Computed values

formula  space group  case  functional  result
rhodium metal  #225  vacancy-assisted diffusion of substitutional Ni on Rh sites, fcc  r2SCAN meta-GGA  3D migration energy barrier E_m 1.58 eV; energy of the highest saddle point for an impurity jump 1.20 eV; activation energy of the diffusion coefficient 3.40 eV; E_f^vac 1.81 eV; solute–vacancy binding energy E_b (E_b > 0 for attraction) -0.02 eV
GaP  -  H migration by the interstitial mechanism, zinc-blende, charge +1  HSE06 hybrid DFT  energy barrier for migration in three dimensions 0.80 eV
silicon  -  diffusion of interstitial Ar, diamond-cubic, neutral  HSE06 hybrid DFT  energy barrier for migration in three dimensions 1.27 eV
Hg2Cd3SeS4  I-4m2  Cd migration by the vacancy mechanism, charge: 2, path: the easiest  r2SCAN+rVV10 on a learned potential's paths  activation energy for migration 0.76 eV